DFT results

With r2SCAN+rVV10 on r2SCAN geometries, we obtain for the recoil ejection of HfF from the surface of rearranged form of amorphous HfO2 with F, then modified (O replaced by 2 F: 3.3 per nm²) (HfF launched as a whole along the outward normal, its Hf having 6 bonds to surface F and lying 1.82 Å below the outermost atom, 1.19 nm² surface cell, T = 0 K) (remark: not checked against measurements; a learned potential made the glass) an unrelaxed removal energy of neutral HfF (all atoms fixed) of 22.72 eV.
Calculations on the recoil ejection of AlF from the surface of clean Al(110) surface after addition of 6.7 F/nm² (AlF launched as a whole along the outward normal, its Al having 4 bonds to surface F and lying 1.64 Å below the outermost atom, 0.90 nm² surface cell, T = 0 K) with DFT-r2SCAN (remark: this method missed its lab check on differences between elements' cohesive energies) yield an unrelaxed removal energy of neutral AlF (all atoms fixed) of 6.71 eV.
Calculations on the recoil ejection of SiH from the surface of clean Si(100)-p(2×2) buckled-dimer surface after addition of 1.7 H atoms per nm² (T = 0 K, supercell area 1.18 nm², outward normal recoil of the whole SiH species, with its Si atom 1.38 Å deeper than the topmost atom and 3 Si–Si bonds to the surface) with PBEsol on r2SCAN geometries (remark: the same calculation in r2SCAN missed its lab check on differences between elements' cohesive energies) yield an unrelaxed removal energy of neutral SiH (all atoms fixed) of 6.86 eV.
With PBEsol on r2SCAN geometries, we obtain for the recoil ejection of W from the surface of bare W(100) (kick 25° from the outward normal at a random open azimuth to the W atom, which has 9 W-W bonds to the surface and is outermost, 0.80 nm² cell at 0 K) (remark: the same calculation in r2SCAN missed its lab check on differences between elements' cohesive energies; the free atom's calculated spin isn't the real one's) a ΔE for removal of neutral W to infinity (all atoms frozen) of 9.19 eV.
With r2SCAN+rVV10 on r2SCAN geometries, we obtain for the recoil ejection of GaCl from the surface of initially clean GaAs(110) with 5.9 Cl atoms added per nm² (GaCl kicked as a whole normal to and out of the surface, 2 Ga-As and 1 Ga-Cl bonds to the surface, Ga lying 1.95 Å below the top atom, 1.35 nm² lateral cell, 0 K) (remark: not checked against measurements) an unrelaxed removal energy of neutral GaCl (all atoms fixed) of 3.48 eV.
Calculations on the recoil ejection of Al from the surface of initially clean NiAl(110) with 4.3 Cl atoms added per nm² (kick along the outward normal to the Al atom, which has 6 Al-Ni, 4 Al-Al and 1 Al-Cl bonds to the surface and lies 1.92 Å below the highest atom, 0.92 nm² cell at 0 K) with RPBE on r2SCAN geometries (remark: not checked against measurements) yield a ΔE for removal of neutral Al to infinity (all atoms frozen) of 4.86 eV.
With HSE06 on r2SCAN geometries, we obtain for the recoil ejection of P from the surface of bare (110)-oriented InP surface (kick 50° from the outward normal at a random open azimuth to the P atom with 3 P-In bonds to the surface, 0.01 Å below the highest atom, 1.47 nm² cell at 0 K) (remark: not checked against measurements) a ΔE for removal of neutral P to infinity (all atoms frozen) of 5.44 eV.
With r2SCAN+rVV10 on r2SCAN geometries, we obtain for the recoil ejection of NH3 from the surface of AlN(0001) with NH2 on three in four of the top Al atoms and NH3 on the rest (NH3 launched as a whole along the outward normal, its N having 1 bond to surface Al and lying 0.61 Å below the outermost atom, 1.00 nm² surface cell, T = 0 K) (remark: not checked against measurements) an unrelaxed removal energy of neutral NH3 (all atoms fixed) of 2.65 eV.
With r2SCAN+rVV10 on r2SCAN geometries, we obtain for the recoil ejection of In from the surface of bare bixbyite In2O3(111) (kick 25° from the outward normal at a random open azimuth to the In atom with 5 In-O bonds to the surface, 0.87 Å below the highest atom, 1.78 nm² cell at 0 K) (remark: not checked against measurements) a ΔE for removal of neutral In to infinity (all atoms frozen) of 12.22 eV.
Calculations on the recoil ejection of Cl from the surface of initially bare Mo(100), then modified (added Cl: 5.1 per nm²) (kick along the outward normal to the Cl atom, which has 2 Cl-Mo bonds to the surface and is outermost, 0.79 nm² cell at 0 K) with PBEsol on r2SCAN geometries (remark: the same calculation in r2SCAN missed its lab check on differences between elements' cohesive energies) yield a ΔE for removal of neutral Cl to infinity (all atoms frozen) of 4.83 eV.
With RPBE on r2SCAN geometries, we obtain for the recoil ejection of Al(OH) from the surface of amorphous Al2O3 with surface OH, after rearrangement (Al(OH) launched as a whole along the outward normal, its Al having 3 bonds to surface O and lying 1.63 Å below the outermost atom, 1.11 nm² surface cell, T = 0 K) (remark: not checked against measurements; a learned potential made the glass) an unrelaxed removal energy of neutral Al(OH) (all atoms fixed) of 10.05 eV.
Calculations on the recoil ejection of O from the surface of fluorinated anatase TiO2(001), with 4.7 terminal F per nm² (kick along the outward normal to the O atom, which has 3 O-Ti bonds to the surface and lies 1.90 Å below the highest atom, 1.28 nm² cell at 0 K) with RPBE on r2SCAN geometries (remark: not checked against measurements) yield a ΔE for removal of neutral O to infinity (all atoms frozen) of 7.89 eV.
Calculations on the recoil ejection of Ti from the surface of bare TiN(111), ending in Ti (outermost Ti atom with 3 Ti-N bonds to the surface, recoil along the outward surface normal, 0.93 nm² cell, 0 K) with r2SCAN+rVV10 on r2SCAN geometries (remark: not checked against measurements; r2SCAN probably overstates the slab's magnetism; the free atom's calculated spin isn't the real one's) yield a ΔE for removal of neutral Ti to infinity (all atoms frozen) of 7.07 eV.
With DFT-r2SCAN, we obtain for the recoil ejection of N from the surface of clean Cu(110) surface after addition of 16.7 N/nm² (N knocked outward at 0° to the surface normal, starting 0.05 Å below the highest atom, 4 N-Cu bonds to the substrate, 0.72 nm² supercell at 0 K) (remark: this method missed its lab check on differences between elements' cohesive energies) a ΔE for removal of neutral N to infinity (all atoms frozen) of 5.63 eV.
With r2SCAN+rVV10 on r2SCAN geometries, we obtain for the recoil ejection of As from the surface of bare In0.5Ga0.5As(110) (kick 25° from the outward normal at a random open azimuth to the As atom, which has 2 As-In and 1 As-Ga bonds to the surface and is outermost, 1.46 nm² cell at 0 K) (remark: not checked against measurements) a ΔE for removal of neutral As to infinity (all atoms frozen) of 5.38 eV.
Calculations on the recoil ejection of SiO from the surface of (10-10) facet of β-Si3N4, bare before replacement of 2 N by 3 O at 0.8 nm⁻² (whole SiO group kicked away from the surface along its normal, ligands shared with neighbours included, 3 Si-N and 1 O-Si surface bonds, Si 1.21 Å below the topmost atom, 1.32 nm² slab cell at 0 K) with RPBE on r2SCAN geometries (remark: not checked against measurements) yield an unrelaxed removal energy of neutral SiO (all atoms fixed) of 10.15 eV.
With PBEsol on r2SCAN geometries, we obtain for the recoil ejection of F from the surface of Si0.5Ge0.5(100)-(2×1), with one H on each dimer atom, then modified (added HF: 2.4 per nm²) (kick along the outward normal to the F atom, which has 1 F-Si bond to the surface and is outermost, 1.22 nm² cell at 0 K) (remark: not checked against measurements) a ΔE for removal of neutral F to infinity (all atoms frozen) of 7.00 eV.
Calculations on the recoil ejection of H from the surface of 4H-SiC(0001), with one OH on each top Si atom (topmost H, bonded to 1 surface O atom, initial velocity along the outward normal, 0.98 nm² supercell, T = 0 K) with HSE06 on r2SCAN geometries (remark: not checked against measurements) yield a ΔE for removal of neutral H to infinity (all atoms frozen) of 5.43 eV.
With DFT-r2SCAN, we obtain for the recoil ejection of SiF from the surface of initially bare α-quartz SiO2(0001), closed by siloxane bridges, then modified (added HF: 0.7 per nm²) (kick along the outward normal to the group SiF as a whole, which has 3 Si-O bonds to the surface and whose Si lies 1.52 Å below the highest atom, 1.44 nm² cell at 0 K) (remark: not checked against measurements) an unrelaxed removal energy of neutral SiF (all atoms fixed) of 15.99 eV.
Calculations on the recoil ejection of O from the surface of initially bare cubic TaN(100), then modified (N replaced by O: 1.3 per nm²) (kick along the outward normal to the O atom, which has 1 O-Ta bond to the surface and is outermost, 0.77 nm² cell at 0 K) with r2SCAN+rVV10 on r2SCAN geometries (remark: not checked against measurements; may be of another electronic state than r2SCAN's) yield a ΔE for removal of neutral O to infinity (all atoms frozen) of 8.95 eV.
With r2SCAN+rVV10 on r2SCAN geometries, we obtain for the recoil ejection of Br from the surface of initially clean asymmetric-dimer Ge(100)-p(2×2) with HBr added to a coverage of 0.8 × 10¹⁴ cm⁻² (topmost Br, bonded to 1 surface Ge atom, initial velocity along the outward normal, 1.28 nm² supercell, T = 0 K) (remark: the same calculation in r2SCAN missed its lab check on differences between elements' cohesive energies) a ΔE for removal of neutral Br to infinity (all atoms frozen) of 3.42 eV.
With HSE06 on r2SCAN geometries, we obtain for the recoil ejection of Zn from the surface of hydroxylated wurtzite ZnO(0001), with 5.6 bridging OH per nm² (kick along the outward normal to the Zn atom, which has 4 Zn-O bonds to the surface and lies 2.37 Å below the highest atom, 1.08 nm² cell at 0 K) (remark: not checked against measurements) a ΔE for removal of neutral Zn to infinity (all atoms frozen) of 7.97 eV.
Calculations on the recoil ejection of ZrF from the surface of ZrO2(-111) (monoclinic), bare then modified, O ⟶ 2 F at 0.8 nm⁻² (ZrF (bridging ligands included) kicked normal to and out of the surface, 5 Zr-O, 1 Zr-F and 1 F-Zr bonds to the surface, Zr lying 1.15 Å below the top atom, 1.33 nm² lateral cell, 0 K) with RPBE on r2SCAN geometries (remark: not checked against measurements) yield an unrelaxed removal energy of neutral ZrF (all atoms fixed) of 18.62 eV.
With RPBE on r2SCAN geometries, we obtain for the recoil ejection of Cl from the surface of initially bare amorphous InGaZnO4, then modified (added HCl: 1.7 per nm²) (kick along the outward normal to the Cl atom, which has 1 Cl-Ga bond to the surface and lies 0.61 Å below the highest atom, 1.16 nm² cell at 0 K) (remark: not checked against measurements; a learned potential made the glass) a ΔE for removal of neutral Cl to infinity (all atoms frozen) of 3.95 eV.